InGa3PSb3 in P3m1, #156, -1% axial strain in the [0001] direction / HSE12+SOC / calculated E_g^dir: 0.275 eV / elastic strain energy: 1.051 meV per atom / axial stress under uniaxial loading (tensile positive): -1.207 GPa
V4Au in I4/m, #87 / DFT-PBEsol / lowest optical phonon frequency at Γ (imaginary shown as negative): 142.4 1/cm
WCoIr in Imm2, #44 / DFT-PBEsol / E_f: -0.1 eV per atom
CuNiSn4 in R-3m, #166 / DFT-HSE06 / calculated VBM–CBM gap: 0.0 eV
TaZr2TiN2 in Amm2, #38 / DFT (LDA) / density of states within about 0.2 eV of the Fermi energy: 0.465 states/eV per atom
ScInN2 in I41/amd, #141 / DFT-PBEsol / E_f: -0.9 eV per atom
Cs2Ca2AsBi in P4mm, #99 / PET-OMAD-S (machine-learned potential) / lowest optical phonon frequency at Γ (imaginary shown as negative): 37.72 1/cm / direction-averaged lattice contribution to the thermal conductivity at 300 K: 0.849 W/mK / in-plane (⊥ c) lattice thermal conductivity at 300 K: 1.089 W/mK / lattice thermal conductivity κ_L along c at 300 K: 0.368 W/mK / mean κ_lat of the monoisotopic crystal at T = 300 K: 0.858 W/mK
Pt2CuB in Imma, #74 / HSE12s / mean atomic volume: 13 Å³/atom
Li2RaGeSe4 in I-42m, -1.6% biaxial strain in the (001) plane / DFT-PBEsol / mean atomic volume: 26 Å³/atom
Ge2PtSe2S4 in Cm, #8 / rVV10 (remark: doubtful) / electron effective mass: 0.44 m0
Mg3Zn4O7 in R3m, +3% biaxial strain in the (0001) plane / DFT-r2SCAN (remark: without LO-TO splitting) / highest phonon wavenumber at q = 0 (without LO–TO splitting): 646 1/cm
Cu2SiO4 in I-42d, #122 / r²SCAN+D4 / magnetic moment per atom: 0.3 μB/atom
Mg4IrCu in I422, #97 / DFT-PBEsol / room-temperature resistivity: 17 micro-ohm cm
LiAg3HfSe4 in P-43m, #215 / TM / mean atomic volume: 25 Å³/atom
Mg6ZnO7 in I4/mmm, #139, +2.4% biaxial (110) strain at constant perpendicular cell length / TASK / calculated VBM–CBM gap: 4.3 eV
Ca2Ag2Al in Immm, #71 / DFT-PBEsol (remark: without LO-TO splitting) / highest phonon wavenumber at q = 0 (without LO–TO splitting): 266 1/cm